Calculated properties

Q: What does r2SCAN+rVV10 give for a single Cu adatom at an A step (with a square microfacet) of Zr(0001) (remark: the slab's magnetism may be an artefact)?
A: The E(step foot) − E(terrace) is -0.608 eV.

Q: What does DFT (PBEsol) give for a single Bi adatom at a close-packed step of Ir(100)?
A: The E(step foot) − E(terrace) is 0.050 eV.

Q: What does r2SCAN+rVV10 give for a single Sn adatom at a close-packed step of Ag(100)?
A: The E(step foot) − E(terrace) is -0.292 eV.

Task: estimate the r2SCAN+rVV10 result for a stepped Ta(110) surface with a single Ti adatom at a close-packed step (remark: functionals disagree on its spin; the slab's magnetism may be an artefact).
Answer: E(step foot) − E(terrace) -0.898 eV

Task: estimate the r2SCAN+rVV10 result for an isolated Mo atom adsorbed at the B-type ledge of Co(0001) (triangular microfacet geometry).
Answer: E(step foot) − E(terrace) -0.807 eV

Task: estimate the r2SCAN+rVV10 result for a single W adatom at an A step (with a square microfacet) of Hf(0001) (remark: the adatom is metastable, as it's lower once it enters or rearranges the surface; the slab's magnetism may be an artefact).
Answer: E(step foot) − E(terrace) -1.464 eV

Q: What does r2SCAN+rVV10 give for a stepped V(110) surface with a single W adatom at a close-packed step (remark: the adatom is metastable, as it's lower once it enters or rearranges the surface)?
A: The E(step foot) − E(terrace) is -0.810 eV.